DFT results

| Formula | Case | Theory | Remark | Result |
|---|---|---|---|---|
| OH-terminated amorphous SiO2 (4.1 OH/nm²) | reaction O-H* + O-AlMeCl* → (O)2AlCl* + CH4 (later ligand exchange; following O-H* + AlMe2Cl → O-AlMeCl* + CH4; the grafted Al is bonded to one O and one OH of the surface), 1.45 nm² supercell | HSE06-D3(BJ)//r2SCAN+rVV10 | r2SCAN+rVV10 missed its lab check on barriers; one patch of a glass that a learned potential made | activation barrier 1.37 eV; reverse barrier (from the adsorbed products) 1.51 eV |
| amorphous InGaZnO4 | O atom (bonded to 3 In; to 3 In and 1 Zn without the defect; 3.64 Å from the defect) at an O vacancy (charge +2; the missing O was bonded to 2 In and 1 Zn; nearest metals In at 2.0 Å, In at 2.1 Å, Zn at 2.8 Å, Zn at 3.5 Å and Ga at 3.6 Å) | r2SCAN meta-GGA | not checked against measurements; a learned potential made the glass; includes a lasting rearrangement of the glass; without the cell's charged background, about 0.2 eV higher per unit of positive charge; with the core hole its sign may differ | initial-state O 1s binding-energy shift (relative to its element's mean in the defect-free film) -0.34 eV; initial-state O 1s binding-energy shift (relative to the same atom without the defect) -0.12 eV |